DFT results

At the HSE06 hybrid DFT level, WKRb2Cl8 (space group P-1, no. 2) shows a computed lowest direct bandgap of 1.40 eV.
According to HSE06 hybrid DFT, MgSnP2O8 (space group C2/m, no. 12) has a computed lowest direct bandgap of 5.01 eV, a computed band gap in the presence of spin-orbit coupling of 4.95 eV and a computed spin-orbit-corrected direct band-gap energy of 5.02 eV.
According to HSE06 hybrid DFT, ZnAgK2Br5 (space group Cmc21, no. 36) has a computed lowest direct bandgap of 3.39 eV and a computed band gap in the presence of spin-orbit coupling of 3.37 eV.
According to HSE06 hybrid DFT, AlSO4F (space group C2/c, no. 15) has a computed lowest direct bandgap of 8.41 eV and a computed band gap in the presence of spin-orbit coupling of 8.41 eV.
According to HSE06 hybrid DFT, V2KAsO8 (space group C2/m, no. 12) has a computed lowest direct bandgap of 4.40 eV and a computed band gap in the presence of spin-orbit coupling of 4.06 eV.
At the HSE06 hybrid DFT level, RbUV2O8 (space group P-3m1) shows a computed lowest direct bandgap of 3.37 eV.
At the HSE06 hybrid DFT level, BaCuScSe3 (space group Cmcm) shows a computed lowest direct bandgap of 1.75 eV and a computed band gap in the presence of spin-orbit coupling of 1.41 eV.
At the r2SCAN meta-GGA level, Ta5Cs3O14 (space group P31m, no. 157) shows a computed lowest direct bandgap of 4.95 eV and a computed band gap in the presence of spin-orbit coupling of 4.72 eV.
At the HSE06 hybrid DFT level, TlNa2CsI4 (space group P2/m, no. 10) shows a computed lowest direct bandgap of 4.06 eV, a computed band gap in the presence of spin-orbit coupling of 3.45 eV and a computed spin-orbit-corrected direct band-gap energy of 3.62 eV.
At the GW (G0W0@r2SCAN) level, HgGa4P4Se (space group R3m) shows a computed lowest direct bandgap of 1.75 eV, a Z(VBM) of 0.77, a Z_CBM of 0.79, a computed band gap in the presence of spin-orbit coupling of 1.65 eV and a computed spin-orbit-corrected direct band-gap energy of 1.65 eV.
At the HSE06 hybrid DFT level, BiY2SbO8 (space group Cmmm, no. 65) shows a computed lowest direct bandgap of 1.94 eV, a computed band gap in the presence of spin-orbit coupling of 1.98 eV and a computed spin-orbit-corrected direct band-gap energy of 1.98 eV.
According to HSE06 hybrid DFT, Mg3Ba4H14 (space group P-62m, no. 189) has a computed lowest direct bandgap of 4.15 eV and a computed band gap in the presence of spin-orbit coupling of 3.63 eV.